Calculations on a neutral Y-on-Ag antisite in Cs2AgYF6 (Fm-3m) (40-atom cell, from the pure elements) with LDA yield a formation energy of -2.3 eV.
With PET-MAD-S 1.6 (machine-learned potential), we obtain for a neutral Nb vacancy (3-fold site) in TaNb2VC3 (R3m) (28-atom cell, from the pure elements) a formation energy of 4.0 eV.
With r2SCAN+SOC, we obtain for a neutral mercury interstitial (Hgᵢ) in Hg₃Zn₃Se₃Te₂S (P31m) (36-atom cell, μ_i = μ_i(pure element)) (remark: doubtful: it includes the strain energy of another functional's geometry) a formation energy of 1.8 eV.
With r2SCAN, we obtain for a neutral zirconium monovacancy (VZr) (site 1 of 4) in HfZr₇N₈ (C2/m) (32-atom cell, μ_i = μ_i(pure element)) (remark: doubtful) a formation energy of 2.2 eV.
Calculations on a neutral Al vacancy (4-fold site) in BaAl4 (I4/mmm) (under +1.5% of biaxial strain in the (001) plane, 25-atom cell, Al-rich) with revPBE+D3(BJ) (remark: doubtful: it includes the strain energy of another functional's geometry) yield a formation energy of 1.3 eV.
With PBEsol, we obtain for a neutral Ge interstitial in SnGe10Si (Pm) (24-atom cell, from the pure elements) (remark: doubtful: it includes the strain energy of another functional's geometry) a formation energy of 2.7 eV.
Calculations on a neutral hafnium monovacancy (VHf) in HfZrO₄ (hafnium zirconate) (I4₁/a) (24-atom cell, μ_i = μ_i(pure element)) with PET-OMat-S+D3(BJ) (machine-learned potential) yield a formation energy of 16.8 eV.
Calculations on a neutral tellurium-on-arsenic antisite defect (TeAs) in a sheet of As₂Te₃ (diarsenic tritelluride) (30-atom supercell, Te-rich conditions) with PET-OMat-S (machine-learned potential) yield a formation energy of 0.5 eV.
Calculations on a neutral oxygen monovacancy (VO) (next to 1 Mg and 3 Sc) in MgScAlO₄ (R3m) (28-atom cell, μ_i = μ_i(pure element)) with PBEsol yield a formation energy of 6.6 eV.
With PET-OMat-S+D3(BJ) (machine-learned potential), we obtain for a neutral cadmium monovacancy (VCd) (site 2 of 2) in Cd₂Zn₂S₃Se (P3m1) (32-atom cell, μ_i = μ_i(pure element)) a formation energy of 3.6 eV.
Calculations on a neutral zinc-on-aluminum antisite defect (ZnAl) in MgZnAl₄O₈ (F4̄3m) (28-atom cell, μ_i = μ_i(pure element)) with MACE-MPA-0 (machine-learned potential) yield a formation energy of 5.6 eV.
With PBE, we obtain for a neutral gallium monovacancy (VGa) in AlGaMgO₄ (R3m) (28-atom cell, μ_i = μ_i(pure element)) a formation energy of 8.1 eV.
With PBE+D3(BJ), we obtain for a neutral H interstitial in Pb2ClI3 (P3m1) (36-atom cell, from the pure elements) a formation energy of 2.1 eV.
Calculations on a neutral zirconium-on-hafnium antisite defect (ZrHf) in HfZrSe₂Te₂ (P3̄m1) (24-atom cell, μ_i = μ_i(pure element)) with r2SCAN+rVV10 (remark: doubtful: it includes the strain energy of another functional's geometry) yield a formation energy of -0.2 eV.
With r2SCAN+D3(BJ), we obtain for a neutral tellurium interstitial (Teᵢ) in Mo₃S₄SeTe (Cm) (27-atom cell, μ_i = μ_i(pure element)) a formation energy of 4.9 eV.
With PBE, we obtain for the neutral oxygen interstitial (Oᵢ) in InGaNAs (P3m1) (36-atom cell, μ_i = μ_i(pure element)) a formation energy of -0.5 eV.